DFT results

paramontroseite vanadium(IV) oxide by HSE06 -> hole mass in the heaviest direction 3.0 m_e, hole density of states mass 0.82 m_e, effective density of valence states at 300 K 1.8e+19 per cm³
Bi6RuO12 (space group P-1) by HSE06 -> hole mass in the heaviest direction 16 m_e, hole density of states mass 4.1 m_e, effective density of valence states at 300 K 2.1e+20 per cm³
Bi₂GeSe₄ (space group #166) by HSE06 + SOC -> hole mass in the heaviest direction 0.56 m_e, hole density of states mass 0.22 m_e, effective density of valence states at 300 K 2.6e+18 per cm³
ZnGaSnSb3 (space group Imm2) by HSE06 + SOC -> hole mass in the heaviest direction 0.28 m_e, hole density of states mass 0.13 m_e, effective density of valence states at 300 K 1.1e+18 per cm³
Cu₂HgSnS₄ (space group #121) by HSE06 + SOC -> hole mass in the heaviest direction 0.80 m_e, hole density of states mass 0.80 m_e, effective density of valence states at 300 K 1.8e+19 per cm³
tetragonal indium(II) telluride by HSE06 + SOC -> hole mass in the heaviest direction 1.8 m_e, hole density of states mass 0.44 m_e, effective density of valence states at 300 K 7.4e+18 per cm³; vs measured: hole mass 0.26 m_e (tetragonal)
Ti2Se3 (space group R-3) by HSE06 -> hole mass in the heaviest direction 0.95 m_e, hole density of states mass 1.7 m_e, effective density of valence states at 300 K 5.8e+19 per cm³
iridium(IV) fluoride (IrF₄) (space group #43) by HSE06 -> hole mass in the heaviest direction 43 m_e, hole density of states mass 12 m_e, effective density of valence states at 300 K 1.1e+21 per cm³